At the r2SCAN+rVV10 level, atomic hydrogen on clean p(2×2)-reconstructed Si(100) with asymmetric dimers (coverage of 0.85 × 10¹⁴ cm⁻²) (remark: this method missed its lab check) shows an adsorption energy (negative if bound) of -3.29 eV and an adsorption energy (against half a free H2 molecule) of -0.96 eV. At the rev-vdW-DF2 level, surface fragment Al(Me-amd)Cl2 on the Al/Sc-terminated (111) face of Al3Sc (Me-amd: N,N'-dimethylacetamidinate) (remark: this method missed its lab check; a pose with a barely broken bond is lower; some starts fell apart, so it may be short-lived) shows an adsorption energy (negative if bound) of -1.46 eV and a formation energy (against Al(s), CH4(g), NH3(g), HCl(g) and H2(g)) of -0.51 eV. At the RPA+rSE@PBEsol//r2SCAN+rVV10 level, AlCl3 adsorbed on bare Ge(100), with buckled dimers (p(2×2)) (coverage 0.78 per nm², intact) (remark: not checked against measurements; counts from the monomer, though the vapour can be largely dimers) shows an adsorption energy (negative if bound) of -1.73 eV. According to ωB97M-V//r2SCAN+rVV10, AlMe2Cl adsorbed on 4H-SiC(0001), with one H on each top Si atom (adsorbed without dissociation, 1.02/nm²) (remark: not checked against measurements; counts from the monomer, though the vapour can be largely dimers) has an adsorption energy (negative if bound) of -0.46 eV. At the ωB97M-V//r2SCAN+rVV10 level, NH3 adsorbed on fluorinated α-Al2O3(1-102) with 8.2 terminal F and 8.2 bridging F per nm² (adsorbed without dissociation, 0.82/nm²) (remark: not checked against measurements; the surface is metastable, as it has a lower form; a bond of the surface opens) shows an adsorption energy (negative if bound) of -1.62 eV. At the HSE06-D3//r2SCAN+rVV10 level, H2O2 adsorbed on Si-CH3-terminated a-SiO2 (4.1 Si-CH3 nm⁻²) (adsorbed without dissociation, 0.69/nm²) (remark: not checked against measurements; one small patch, and a learned potential made the glass; at best metastable, as a reacted form is lower in r2SCAN+rVV10) shows an adsorption energy (negative if bound) of -0.47 eV. At the r2SCAN+rVV10 level, InCp adsorbed on hydroxylated β-Ga2O3(010), with 5.8 terminal OH and 5.8 bridging OH per nm² (coverage 0.73 per nm², intact) (remark: not checked against measurements) shows an adsorption energy (negative if bound) of -0.79 eV. According to r2SCAN+rVV10//rev-vdW-DF2, SiI3OCH(CH2N(CH3)2)(CH3) on NiSi2(111) with Si termination (remark: the same calculation in rev-vdW-DF2 missed its lab check) has an adsorption energy (negative if bound) of -1.48 eV and a formation energy (against CH4(g), NH3(g), H2O(g), SiH4(g), HI(g) and H2(g)) of 0.59 eV. According to vdW-DF2, AlHMe2 adsorbed on bare Cu(111) (adsorbed without dissociation, 1.14/nm²) (remark: the same calculation in r2SCAN+rVV10 missed its lab check; counts from the monomer, though the vapour can be largely dimers) has an adsorption energy (negative if bound) of -0.78 eV. According to rev-vdW-DF2, SiI3CH3 adsorbed on Si-terminated PtSi(011) (axes b < a < c) (remark: this method missed its lab check) has an adsorption energy (negative if bound) of -0.69 eV and a formation energy (against CH4(g), SiH4(g), HI(g) and H2(g)) of -2.64 eV. At the HSE06-D3//r2SCAN+rVV10 level, SiCl4 adsorbed on fluorinated bixbyite In2O3(111), with 3.4 bridging F per nm² (coverage 0.56 per nm², intact) (remark: not checked against measurements; at best metastable, as a reacted form is lower in r2SCAN+rVV10; a bond of the surface opens) shows an adsorption energy (negative if bound) of -1.17 eV. According to RPBE//rev-vdW-DF2, the Al(iPrAMD)(C2H5)2 adsorbate on (110)-oriented CoAl with a mixed Al–Co outermost layer (iPr-amd: N,N'-diisopropylacetamidinate) (remark: the same calculation in rev-vdW-DF2 missed its lab check; some starts fell apart, so it may be short-lived) has an adsorption energy (negative if bound) of 1.35 eV and a formation energy (against Al(s), CH4(g), NH3(g) and H2(g)) of 11.92 eV.